When the (001) surface plane of magnesium tetraboride [No. 62] (thickness t = 7.4 Å) is calculated with PBEsol, the γ_surf is 2.4 J m-2.